CuBe2GaS4 in I-4, temperature: 300, bands: hse06, carriers: holes, doping: 19; r²SCAN's bands fitted to HSE06's (with spin-orbit coupling); band gap used in the calculation (HSE06 with spin-orbit coupling) 3.35 eV
GaAlS2 in P3m1, temperature: 300, bands: hse06, carriers: holes, doping: 19; r²SCAN's bands fitted to HSE06's (with spin-orbit coupling); band gap used in the calculation (HSE06 with spin-orbit coupling) 2.14 eV